First-principles data

Compound, Case, Method, Remark, "O K-edge XANES onset shift (same atom, with defect minus without) [eV]", O K-edge NEXAFS centroid shift referenced to the same atom without the defect [eV]
low-density non-crystalline InGaZnO4 (mass density 4.75 g/cm³), "O atom (of a hydroxyl; neighbours Ga at 2.04 Å (which has 5 O), In at 2.26 Å (5 O), In at 2.42 Å (6 O); H at 0.976 Å; 0.98 Å from the defect) at interstitial H (charge +1; as a hydroxyl; nearest metals Ga at 2.5 Å, In at 2.8 Å, In at 2.9 Å, In at 3.0 Å and In at 3.0 Å)", r2SCAN with half a core hole, such values missed their lab check; a learned potential made the glass; includes a lasting rearrangement of the glass, 2.21, 1.27
"indium gallium oxide (amorphous, 1 In per 2 Ga)", "O atom (neighbours Ga at 1.86 Å (which has 4 O), Ga at 1.87 Å (5 O), Ga at 1.91 Å (4 O); 3.06 Å from the defect) at an O vacancy (charge +2; the missing O was bonded to 2 Ga; nearest metals Ga at 1.9 Å, Ga at 2.7 Å, Ga at 2.8 Å, In at 2.8 Å and Ga at 3.1 Å)", r2SCAN with half a core hole, such values missed their lab check; a learned potential made the glass, 0.10, 0.39
amorphous In-Ga oxide (In:Ga = 1:5), "O atom (neighbours Ga at 1.90 Å (which has 4 O), Ga at 1.93 Å (4 O), Ga at 1.97 Å (4 O); 1.5 Å from the defect) at an O vacancy (charge +2; the missing O was bonded to 3 Ga; nearest metals Ga at 1.4 Å, Ga at 2.2 Å, Ga at 2.4 Å, Ga at 3.4 Å and Ga at 3.5 Å)", LAK with a full core hole on r2SCAN geometries, such values missed their lab check; a learned potential made the glass; the structure isn't a minimum in HSE06; includes a lasting rearrangement of the glass, 0.90, -0.19
amorphous In-Ga oxide (In:Ga = 2:1), "O atom (neighbours Ga at 1.88 Å (which has 5 O), Ga at 1.98 Å (6 O), In at 2.18 Å (5 O), In at 2.50 Å (4 O); 2.75 Å from the defect) at an O vacancy (charge 0; the missing O was bonded to 4 In; nearest metals In at 1.6 Å, In at 2.2 Å, In at 2.2 Å, In at 2.6 Å and In at 3.6 Å)", LAK with a full core hole on r2SCAN geometries, such values missed their lab check; a learned potential made the glass, -0.45, -0.29
amorphous InGaZnO_x (In/Ga/Zn molar ratio 1/1/2), "O atom (neighbours Zn at 1.88 Å (which has 3 O), Zn at 1.93 Å (5 O), Zn at 1.94 Å (4 O); 3.32 Å from the defect) at an O vacancy (charge 0; the missing O was bonded to 2 In and 2 Zn; nearest metals Zn at 1.7 Å, In at 2.0 Å, In at 2.1 Å, Zn at 2.4 Å and In at 3.2 Å)", r2SCAN with a full core hole, such values missed their lab check; a learned potential made the glass, -0.30, 0.27
amorphous In-Ga-Zn oxide (In:Ga:Zn = 1:2:1), "O atom (neighbours Ga at 1.87 Å (which has 5 O), Ga at 1.88 Å (3 O), In at 2.08 Å (5 O); 2.57 Å from the defect) at an O vacancy (charge 0; the missing O was bonded to 1 In and 2 Ga; nearest metals Ga at 1.6 Å, Ga at 1.6 Å, In at 2.9 Å, Ga at 3.1 Å and Zn at 3.1 Å)", r2SCAN with a full core hole, such values missed their lab check; a learned potential made the glass, -0.39, -0.05
amorphous InGaZnO_x (In/Ga/Zn molar ratio 1/4/1), "O atom (neighbours Ga at 1.88 Å (which has 4 O), Ga at 1.95 Å (5 O), Ga at 1.95 Å (4 O); 3.85 Å from the defect) at an O vacancy (charge 0; the missing O was bonded to 2 Ga and 1 Zn; nearest metals Ga at 1.5 Å, Ga at 1.6 Å, Zn at 2.7 Å, Ga at 3.0 Å and Ga at 3.5 Å)", r2SCAN with a full core hole, such values missed their lab check; a learned potential made the glass, 0.63, -0.08
"indium zinc oxide (amorphous, 1 In per 2 Zn)", "O atom (neighbours Zn at 2.00 Å (which has 4 O), Zn at 2.01 Å (4 O), Zn at 2.06 Å (4 O), In at 2.06 Å (4 O); 2.26 Å from the defect) at an O vacancy (charge +2; the missing O was bonded to 2 In and 2 Zn; nearest metals Zn at 2.2 Å, In at 2.5 Å, In at 2.6 Å, Zn at 2.7 Å and Zn at 3.1 Å)", LAK with a full core hole on r2SCAN geometries, such values missed their lab check; a learned potential made the glass, -0.56, -0.37
amorphous Ga-Zn oxide (Ga:Zn = 1:1), "O atom (of a hydroxyl; neighbours Ga at 1.86 Å (which has 4 O), Zn at 1.95 Å (4 O); H at 0.973 Å; 0.97 Å from the defect) at interstitial H (charge +1; as a hydroxyl; nearest metals Ga at 2.4 Å, Zn at 2.6 Å, Zn at 2.9 Å, Ga at 3.2 Å and Zn at 3.2 Å)", r2SCAN with a full core hole, such values missed their lab check; a learned potential made the glass; includes a lasting rearrangement of the glass, 2.01, 0.90
amorphous In-Zn oxide (In:Zn = 5:1), "O atom (neighbours In at 2.10 Å (which has 5 O), In at 2.12 Å (5 O), In at 2.30 Å (6 O), In at 2.31 Å (5 O); 2.43 Å from the defect) at an O vacancy (charge 0; the missing O was bonded to 4 In; nearest metals In at 1.9 Å, In at 2.3 Å, In at 2.5 Å, In at 2.7 Å and Zn at 3.1 Å)", r2SCAN with half a core hole, such values missed their lab check; a learned potential made the glass; it may ionize in a larger cell, -0.40, -0.47
amorphous In-Ga-Zn oxide (In:Ga:Zn = 2:3:1), "O atom (neighbours Ga at 1.87 Å (which has 4 O), Ga at 1.93 Å (4 O), Ga at 1.94 Å (5 O); 2.69 Å from the defect) at an O vacancy (charge +2; the missing O was bonded to 1 In, 2 Ga and 1 Zn; nearest metals Zn at 2.2 Å, Ga at 2.3 Å, Ga at 2.3 Å, In at 2.5 Å and Ga at 3.3 Å)", LAK with a full core hole on r2SCAN geometries, such values missed their lab check; a learned potential made the glass; includes a lasting rearrangement of the glass, -0.69, -0.29
amorphous Ga-Zn oxide (Ga:Zn = 5:1), "O atom (of a hydroxyl; neighbours Ga at 1.89 Å (which has 4 O), Ga at 1.89 Å (4 O); H at 0.973 Å; 0.97 Å from the defect) at interstitial H (charge +1; as a hydroxyl; nearest metals Ga at 2.4 Å, Ga at 2.4 Å, Ga at 2.8 Å, Ga at 3.0 Å and Ga at 3.1 Å)", r2SCAN with half a core hole, such values missed their lab check; a learned potential made the glass, 2.53, 1.17
amorphous In-Ga-Zn oxide (In:Ga:Zn = 2:1:3), "O atom (neighbours Zn at 1.85 Å (which has 3 O), Zn at 1.93 Å (4 O), In at 2.07 Å (5 O); 3.37 Å from the defect) at an O vacancy (charge +2; the missing O was bonded to 1 Ga and 3 Zn; nearest metals Zn at 2.3 Å, Zn at 2.4 Å, Zn at 2.6 Å, Ga at 3.0 Å and Zn at 3.4 Å)", r2SCAN with a full core hole, such values missed their lab check; a learned potential made the glass, 0.18, 0.06
"indium zinc oxide (amorphous, 1 In per 5 Zn)", "O atom (neighbours Zn at 1.98 Å (which has 4 O), Zn at 2.05 Å (4 O), Zn at 2.05 Å (4 O), In at 2.22 Å (5 O); 2.46 Å from the defect) at an O vacancy (charge +2; the missing O was bonded to 1 In and 3 Zn; nearest metals Zn at 2.2 Å, In at 2.3 Å, Zn at 2.3 Å, Zn at 2.5 Å and Zn at 3.3 Å)", r2SCAN with a full core hole, such values missed their lab check; a learned potential made the glass, -0.22, -0.30
amorphous InGaZnO_x (In/Ga/Zn molar ratio 2/1/2), "O atom (neighbours Zn at 1.97 Å (which has 4 O), In at 2.05 Å (4 O), In at 2.17 Å (6 O), Zn at 2.44 Å (5 O); 2.22 Å from the defect) at an O vacancy (charge +2; the missing O was bonded to 2 In, 1 Ga and 1 Zn; nearest metals Zn at 2.0 Å, Ga at 2.5 Å, In at 2.6 Å, In at 2.7 Å and Ga at 2.8 Å)", r2SCAN with a full core hole, such values missed their lab check; a learned potential made the glass, -0.30, -0.44
amorphous In-Ga-Zn oxide (In:Ga:Zn = 2:1:1), "O atom (neighbours Ga at 1.85 Å (which has 3 O), Zn at 1.93 Å (5 O), In at 2.07 Å (5 O); 2.33 Å from the defect) at an O vacancy (charge 0; the missing O was bonded to 1 In and 2 Ga; nearest metals Ga at 1.1 Å, Ga at 1.7 Å, In at 2.6 Å, In at 3.0 Å and Zn at 3.3 Å)", LAK with a full core hole on r2SCAN geometries, such values missed their lab check; a learned potential made the glass, -1.15, 0.52
"indium zinc oxide (amorphous, 1 In per 3 Zn)", "O atom (neighbours Zn at 1.87 Å (which has 4 O), Zn at 1.88 Å (4 O), Zn at 1.93 Å (4 O); 2.94 Å from the defect) at an O vacancy (charge 0; the missing O was bonded to 2 In and 1 Zn; nearest metals In at 2.0 Å, In at 2.1 Å, Zn at 2.6 Å, Zn at 2.8 Å and Zn at 3.4 Å)", r2SCAN with a full core hole, such values missed their lab check; a learned potential made the glass; it may ionize in a larger cell, -0.17, 0.01
"gallium zinc oxide (amorphous, 1 Ga per 5 Zn)", "O atom (of a hydroxyl; neighbours Zn at 2.01 Å (which has 4 O), Zn at 2.09 Å (4 O), Zn at 2.18 Å (4 O); H at 0.969 Å; 0.97 Å from the defect) at interstitial H (charge +1; as a hydroxyl; nearest metals Zn at 2.6 Å, Zn at 2.7 Å, Zn at 2.8 Å, Zn at 3.0 Å and Zn at 3.0 Å)", r2SCAN with half a core hole, such values missed their lab check; a learned potential made the glass; includes a lasting rearrangement of the glass, 2.40, 1.20
amorphous InGaZnO_x (In/Ga/Zn molar ratio 4/1/1), "O atom (neighbours Ga at 1.86 Å (which has 4 O), Zn at 2.02 Å (4 O), In at 2.24 Å (5 O), In at 2.43 Å (6 O); 2.14 Å from the defect) at an O vacancy (charge +2; the missing O was bonded to 2 In and 1 Ga; nearest metals In at 2.0 Å, Ga at 2.1 Å, In at 2.7 Å, Zn at 3.1 Å and Ga at 3.1 Å)", r2SCAN with a full core hole, such values missed their lab check; a learned potential made the glass, 0.09, -0.48
amorphous InGaZnO_x (In/Ga/Zn molar ratio 1/3/6), "O atom (neighbours Ga at 1.96 Å (which has 4 O), Ga at 1.98 Å (4 O), Zn at 1.98 Å (4 O), Zn at 2.24 Å (4 O); 2.81 Å from the defect) at an O vacancy (charge +2; the missing O was bonded to 2 Ga and 2 Zn; nearest metals Zn at 2.1 Å, Ga at 2.5 Å, Zn at 2.5 Å, Ga at 3.3 Å and Ga at 3.3 Å)", r2SCAN with a full core hole, such values missed their lab check; a learned potential made the glass; includes a lasting rearrangement of the glass, 0.30, -0.23
amorphous In-Ga-Zn oxide (In:Ga:Zn = 1:3:2), "O atom (neighbours Ga at 1.92 Å (which has 4 O), Ga at 1.97 Å (4 O), In at 2.18 Å (5 O); 2.51 Å from the defect) at an O vacancy (charge +2; the missing O was bonded to 1 In and 2 Ga; nearest metals Ga at 2.3 Å, In at 2.3 Å, Ga at 2.8 Å, Ga at 3.2 Å and Ga at 3.2 Å)", r2SCAN with half a core hole, such values missed their lab check; a learned potential made the glass, -0.63, -0.24
"indium zinc oxide (amorphous, 2 In per 1 Zn)", "O atom (of a hydroxyl; neighbours In at 2.13 Å (which has 5 O), Zn at 2.25 Å (4 O), In at 2.28 Å (6 O); H at 1.018 Å; 1.02 Å from the defect) at interstitial H (charge +1; as a hydroxyl; nearest metals In at 2.5 Å, In at 2.6 Å, Zn at 2.7 Å, In at 2.8 Å and Zn at 2.9 Å)", r2SCAN with half a core hole, such values missed their lab check; a learned potential made the glass, 1.98, 1.70
amorphous Ga2O3, "O atom (neighbours Ga at 1.77 Å (which has 4 O), Ga at 1.78 Å (4 O); 1.89 Å from the defect) at an O vacancy (charge +2; the missing O was bonded to 3 Ga; nearest metals Ga at 2.4 Å, Ga at 2.7 Å, Ga at 2.8 Å, Ga at 3.0 Å and Ga at 3.0 Å)", r2SCAN with a full core hole, such values missed their lab check; a learned potential made the glass, -0.73, -0.09
amorphous InGaZnO_x (In/Ga/Zn molar ratio 3/1/2), "O atom (neighbours Zn at 2.04 Å (which has 4 O), In at 2.07 Å (6 O), In at 2.24 Å (5 O), In at 2.29 Å (5 O); 2.71 Å from the defect) at an O vacancy (charge 0; the missing O was bonded to 3 In; nearest metals In at 1.3 Å, In at 1.9 Å, In at 2.6 Å, In at 3.6 Å and Zn at 3.8 Å)", LAK with a full core hole on r2SCAN geometries, such values missed their lab check; a learned potential made the glass, -0.73, -0.01
amorphous In2O3, "O atom (neighbours In at 2.04 Å (which has 4 O), In at 2.07 Å (5 O), In at 2.13 Å (5 O); 2.83 Å from the defect) at an O vacancy (charge +2; the missing O was bonded to 3 In; nearest metals In at 2.3 Å, In at 2.4 Å, In at 3.3 Å, In at 3.4 Å and In at 4.0 Å)", r2SCAN with a full core hole, such values missed their lab check; a learned potential made the glass; includes a lasting rearrangement of the glass, 0.24, -0.23
"gallium zinc oxide (amorphous, 1 Ga per 2 Zn)", "O atom (neighbours Ga at 1.85 Å (which has 4 O), Ga at 1.92 Å (4 O), Zn at 1.96 Å (4 O); 2.76 Å from the defect) at an O vacancy (charge 0; the missing O was bonded to 2 Ga and 1 Zn; nearest metals Zn at 1.5 Å, Ga at 1.9 Å, Ga at 2.4 Å, Zn at 3.2 Å and Zn at 3.4 Å)", LAK with a full core hole on r2SCAN geometries, such values missed their lab check; a learned potential made the glass, -0.20, -0.19
amorphous In-Ga-Zn oxide (In:Ga:Zn = 3:2:1), "O atom (neighbours Ga at 1.83 Å (which has 4 O), Zn at 1.86 Å (4 O), In at 2.17 Å (6 O); 2.95 Å from the defect) at an O vacancy (charge 0; the missing O was bonded to 2 In and 1 Zn; nearest metals In at 1.6 Å, In at 2.3 Å, Ga at 2.8 Å, Zn at 2.9 Å and Ga at 3.4 Å)", r2SCAN with a full core hole, such values missed their lab check; a learned potential made the glass, 0.11, 0.19